Computed values

TiCoSi (P-62m), gold incorporated on the silicon sublattice (next to 6 Co and 3 Ti), 11.1% Au doping / DFT-r2SCAN / lattice constant a: 5.963 Å / lattice constant c: 3.798 Å / mean distance from the doped site to its 9 nearest neighbours: 2.549 Å / change in volume per atom: 2.265 %
PbCd7S8 (Amm2) / SevenNet-l3i5 (machine-learned potential) / shear modulus (Hill average): 11.40 GPa / Young's modulus (Hill average): 31.70 GPa / Poisson's ratio (Hill average): 0.391
BaMnP2S8 (P-3), Si substituting for P, 1 in 6 / DFT-PBEsol (remark: doubtful: the moment doesn't fit the electron count, so bands are partly filled on this k-mesh) / net spin moment of the cell: 8.39 μB / largest spin moment on one atom: 2.486 μB
Zr3NbTi2Ge4 (Amm2) / TPSS (remark: doubtful: it includes the strain energy of another functional's geometry) / formation energy: -0.8 eV/atom